{"formula": "Cu6BaP2", "sg": "P4/mmm", "xc": "DFT-r2SCAN", "volume [Å³/atom]": 16.0}
{"formula": "Mn3PaO6", "sg": "P1", "xc": "DFT-r2SCAN", "volume [Å³/atom]": 12.2}
{"formula": "GaCu8", "sg": "I4/mmm", "xc": "DFT-r2SCAN", "volume [Å³/atom]": 11.8}
{"formula": "Mn2TaB4", "sg": "Immm", "xc": "DFT-r2SCAN", "volume [Å³/atom]": 8.8}
{"formula": "Co2Fe8Si", "sg": "C2/m", "xc": "DFT-r2SCAN", "volume [Å³/atom]": 11.5}
{"formula": "PdCuO2", "sg": "Pmmm", "xc": "DFT-r2SCAN", "volume [Å³/atom]": 11.7}
{"formula": "Ni3Zn2O8", "sg": "C2/m", "xc": "r²SCAN+U", "volume [Å³/atom]": 9.7}
{"formula": "InRh2Ca6", "sg": "Immm", "xc": "DFT-r2SCAN", "volume [Å³/atom]": 28.2}